[r2SCAN meta-GGA] V2Se5 (P2/m, No. 10), under 3 GPa (remark: doubtful: it includes the strain energy of another functional's geometry): relative enthalpy ΔH vs. the I4/mmm polymorph = -332.1 meV atom⁻¹